Simulation summary

1. orthorhombic Y3AgIn (space group Cmcm): r2SCAN N(EF) 0.58 per eV per atom
2. hexagonal LaRh6SiAs3 (space group P-6m2): r2SCAN reflectance at 450 nm 53 %, reflectance at 550 nm 53 %, reflectance at 633 nm 52 %, reflectance at 650 nm 52 %
3. monoclinic Cs2Ge2S5 (space group C2/c): r2SCAN+rVV10 dE_g/dP 66.1 meV/GPa, theoretical band gap volume deformation potential -0.98 eV, theoretical direct-gap volume deformation potential aV -0.93 eV, hydrostatic bulk modulus 14.8 GPa
4. trigonal SrMgCr2O8 (space group P-3m1): r2SCAN number of 3d electrons per chromium atom in filled states 3.9, centroid of the occupied Cr 3d PDOS (E_VBM = 0) -3.86 eV, number of 2p electrons per oxygen atom in filled states 4.8, centroid of the occupied O 2p PDOS (E_VBM = 0) -2.27 eV
5. hexagonal YRh4Ga6 (space group P-6m2): r2SCAN interband contribution to ε2 at 3 eV 11, interband contribution to ε2 at 5 eV 8.8
6. trigonal MnVAsO6 (space group P-31c): r2SCAN+U net spin moment 0.56 μB per atom
7. PdPtGa (space group Pnma): r2SCAN width of the hyperbolic region 0.00 eV, average interband ε₂ between 800 and 2500 nm 36
8. monoclinic Ba3Au2Si4 (space group C2/m): r2SCAN heat of formation -0.63 eV atom⁻¹
9. orthorhombic BaAgNpSe3 (space group Cmcm): r2SCAN+rVV10 Np-site μ_spin magnitude (incl. SOC) 3.60 Bohr magnetons, total spin moment (SOC included) 3.87 μB per formula unit
10. Cs2PbF6 (space group P-3m1): r2SCAN number of 2p electrons per fluorine atom in filled states 5.6, centroid of the occupied F 2p PDOS (E_VBM = 0) -0.68 eV
11. orthorhombic CaPd5B2 (space group Immm): r2SCAN optical dielectric constant (real part, 633 nm) -4.8, ε″(633 nm) 27
12. tetragonal YRhGaAl4 (space group P4/mmm): r2SCAN heat of formation -0.68 eV atom⁻¹
13. K2ReF7 (space group C2/c): r2SCAN heat of formation -2.74 eV atom⁻¹
14. trigonal Ta2MoTe2S4 (space group P3m1): r2SCAN+rVV10 plasma energy 1.79 eV, rms band velocity at the Fermi level 2.12 ×10⁵ m/s, ρ·λ 38.9 ×10⁻¹⁶ Ω m², smallest principal plasma frequency 0.22 eV, maximum plasma frequency 2.19 eV, resistivity scaling figure of merit ρλ for the best axis 26.2 ×10⁻¹⁶ Ω m²
15. cubic TiVTc2 (space group Fm-3m): r2SCAN N(EF) 0.71 per eV per atom
16. tetragonal Y4Si2O7S3 (space group I41/amd): HSE06 theoretical lowest direct bandgap 3.53 eV, theoretical energy gap including spin-orbit interaction 3.52 eV; vs experiment: band gap = 3.6 eV (approximate)
17. rhombohedral LiBaB9O15 (space group R3c): r2SCAN theoretical density 2.68 g/cm³
18. monoclinic K2U2HfS6 (space group C2/m): HSE06 theoretical Eg 0.48 eV
19. rhombohedral Pd2Cu2Sb (space group R-3m): r2SCAN width of the hyperbolic region 0.00 eV, average interband ε₂ between 800 and 2500 nm 19
20. monoclinic NaBiB2O5 (space group C2): r2SCAN + spin-orbit coupling spin splitting ΔEVB 32 meV, magnitude of the conduction-band spin splitting 300 meV
21. cubic RhIrCuSi (space group F-43m): r2SCAN optical dielectric constant (real part, 633 nm) -0.64, ε″(633 nm) 21
22. tetragonal Ag2ScGaSe4 (space group I-4): r2SCAN+rVV10 magnitude of the Ga quadrupole coupling constant 1.26 MHz, highest ν_NQR(Ga) 0.630 MHz, electric field gradient Vzz at Se 16.6 ×10²¹ V/m², ηQ(Se) 0.40
23. triclinic LiPdO2 (space group P-1): r2SCAN minimum Li–O interatomic distance 1.89 Å, minimum Pd–O interatomic distance 2.02 Å
24. Na3BiO(OH)4·2H2O (space group P-1): r2SCAN+rVV10 bulk modulus K 34 GPa
25. hexagonal CaAgBi (space group P63/mmc): r2SCAN+rVV10 worst-axis resistivity scaling figure of merit ρ0 × λ 822 ×10⁻¹⁶ Ω m²
26. monoclinic Li4PbFeO6 (space group C2): r2SCAN+U shifted to the HSE06 gap RI (long-wavelength limit) 2.25, electronic contribution to the dielectric constant 5.08, index of refraction at 589 nm 2.22, long-wavelength birefringence 0.269, Δn at 589 nm 0.704, direct-transition absorption onset at α = 1 × 10⁴ cm⁻¹ 1.84 eV
27. monoclinic In5Ga4 (space group C2/m): r2SCAN bare Drude plasma energy 7.14 eV, minimum unscreened ħω_p over polarizations 6.05 eV, first (lowest) plasmon energy 11.85 eV, plasmonic FOM (−Re ε/Im ε) at 633 nm 1.5, percentage of solar radiation absorbed by an opaque slab 14 %, visible transmittance T_vis at a film thickness of 10 nm 11 %
28. SrPt2Zn (space group R-3m): r2SCAN interband contribution to ε2 at 0.5 eV 71, interband contribution to ε2 at 0.75 eV 48, interband contribution to ε2 at 1 eV 35, interband contribution to ε2 at 1.25 eV 24, interband contribution to ε2 at 1.5 eV 20, interband contribution to ε2 at 2 eV 17
29. orthorhombic CaMg6Ni6 (space group Immm): r2SCAN absorption cross section per unit volume of a small sphere in water from 400 to 700 nm 19 μm²/μm³, absorption cross section per unit volume of a small sphere in water from 700 to 1350 nm 5.4 μm²/μm³
30. monoclinic MoF5 (space group C2/c): r2SCAN+U+rVV10 paramagnetic Curie–Weiss temperature 5.2 K
31. tetragonal Sc3Ir2Pt (space group P4/mmm): r2SCAN average Bader charge of Sc 1.65 e, average Bader charge of Ir -1.69 e, average Bader charge of Pt -1.56 e
32. tetragonal Ba2Pd4AgSb3 (space group P-4m2): r2SCAN Fermi-level DOS projected onto Ba 5d orbitals (per eV per Ba atom) 0.44, Fermi-level DOS projected onto Pd 4d orbitals (per eV per Pd atom) 0.34, Fermi-level DOS projected onto Ag 4d orbitals (per eV per Ag atom) 0.050, Fermi-level DOS projected onto Sb 5s orbitals (per eV per Sb atom) 0.034, Fermi-level DOS projected onto Sb 5p orbitals (per eV per Sb atom) 0.61